1. amorphous In-Ga-Zn-O (In:Ga:Zn = 3:1:1), In atom (bonded to 6 O; 2.58 Å from the defect) at interstitial H (charge -1; as a hydroxyl; nearest metals Ga at 2.5 Å, In at 2.6 Å, In at 2.6 Å, Ga at 2.6 Å and In at 3.1 Å): HSE06 on r2SCAN geometries (remark: such values missed their lab check, which had only other elements; a learned potential made the glass; metals trap two of the electrons, and in HSE06 such forms are almost never as stable as charge +1) ¹¹⁵In quadrupolar coupling constant C_Q -225 MHz
2. amorphous In-Zn-O with In:Zn = 5:1, In atom (bonded to 6 O; 3.23 Å from the defect) at an O vacancy holding two H (charge +2; as one H on metal and a hydroxyl; the missing O was bonded to 3 In; nearest metals In at 2.0 Å, In at 2.1 Å, In at 2.3 Å, Zn at 3.4 Å and In at 3.6 Å): HSE06 on r2SCAN geometries (remark: such values missed their lab check, which had only other elements; a learned potential made the glass) ¹¹⁵In quadrupolar coupling constant C_Q 110 MHz
3. amorphous In-Ga-O with In:Ga = 1:2, In atom (bonded to 6 O; 2.78 Å from the defect) at interstitial H (charge +1; as a hydroxyl; nearest metals Ga at 2.3 Å, Ga at 2.4 Å, In at 2.8 Å, Ga at 3.0 Å and Ga at 3.0 Å): LAK on r2SCAN geometries (remark: such values missed their lab check, which had only other elements; a learned potential made the glass) ¹¹⁵In quadrupolar coupling constant C_Q 224 MHz
4. amorphous In-Ga-Zn oxide (In:Ga:Zn = 3:2:1), In atom (bonded to 6 O; 3.58 Å from the defect) at an O vacancy holding one H (charge -1; as H on metal; the missing O was bonded to 1 In, 2 Ga and 1 Zn; nearest metals Ga at 1.8 Å, In at 1.9 Å, Ga at 2.3 Å, Zn at 2.3 Å and Ga at 3.5 Å): HSE06 on r2SCAN geometries (remark: such values missed their lab check, which had only other elements; a learned potential made the glass; metals trap two of the electrons, and in HSE06 such forms are almost never as stable as charge +1) ¹¹⁵In quadrupolar coupling constant C_Q 152 MHz
5. amorphous In-Ga-O with In:Ga = 2:1, In atom (bonded to 6 O; 3.79 Å from the defect) at an O vacancy holding two H (charge 0; as two H on metals; the missing O was bonded to 1 In and 2 Ga; nearest metals Ga at 1.9 Å, Ga at 2.0 Å, In at 2.5 Å, In at 3.1 Å and In at 3.3 Å): LAK on r2SCAN geometries (remark: such values missed their lab check, which had only other elements; a learned potential made the glass) ¹¹⁵In quadrupolar coupling constant C_Q -230 MHz
6. amorphous In-Ga-Zn-O (In:Ga:Zn = 2:1:2), In atom (bonded to 5 O at 2.04 to 2.29 Å), defect-free, quenched sample 5: r2SCAN meta-GGA (remark: such values missed their lab check, which had only other elements; a learned potential made the glass) ¹¹⁵In quadrupolar coupling constant C_Q 191 MHz, EFG asymmetry parameter η 0.32
7. amorphous In-Zn-O with In:Zn = 2:1, In atom (bonded to 5 O; to 6 O without the defect; 2.68 Å from the defect) at interstitial H (charge -1; as H on metal; nearest metals In at 1.8 Å, Zn at 2.2 Å, Zn at 2.5 Å, In at 2.7 Å and In at 3.0 Å): HSE06 on r2SCAN geometries (remark: such values missed their lab check, which had only other elements; a learned potential made the glass; usually not the lowest form at this charge; includes a lasting rearrangement of the glass) ¹¹⁵In quadrupolar coupling constant C_Q -174 MHz
8. amorphous In2O3 (a-In2O3), In atom (bonded to 6 O; 3.20 Å from the defect) at interstitial H (charge +1; as a hydroxyl; nearest metals In at 2.6 Å, In at 2.6 Å, In at 2.6 Å, In at 2.7 Å and In at 2.8 Å): r2SCAN meta-GGA (remark: such values missed their lab check, which had only other elements; a learned potential made the glass) ¹¹⁵In quadrupolar coupling constant C_Q 193 MHz, EFG asymmetry parameter η 0.20
9. amorphous In-Ga-O with In:Ga = 3:1, In atom (bonded to 5 O; to 6 O without the defect; 2.52 Å from the defect) at an O vacancy (charge +2; the missing O was bonded to 3 In and 1 Ga; nearest metals In at 2.2 Å, Ga at 2.2 Å, In at 2.3 Å, In at 2.5 Å and In at 3.3 Å): LAK on r2SCAN geometries (remark: such values missed their lab check, which had only other elements; a learned potential made the glass; the structure isn't a minimum in HSE06) ¹¹⁵In quadrupolar coupling constant C_Q 328 MHz
10. amorphous In-Ga-Zn-O (In:Ga:Zn = 2:3:1), In atom (with a share of the trapped electrons; neighbours O at 2.13, 2.15, 2.18 and 2.20 Å; nearest metal In at 2.77 Å; 2.04 Å from the defect) at an O vacancy with one H 2.6 Å away (charge -1; as H on metal; the missing O was bonded to 3 In; the metals nearest to the vacant site are In at 1.5 Å, In at 2.0 Å, In at 2.3 Å, Ga at 3.1 Å and Zn at 3.2 Å): HSE06 on r2SCAN geometries (remark: such values missed their lab check, which had only other elements; a learned potential made the glass; metals trap two of the electrons, and in HSE06 such forms are almost never as stable as charge +1) ¹¹⁵In quadrupolar coupling constant C_Q 185 MHz, EFG asymmetry parameter η 0.33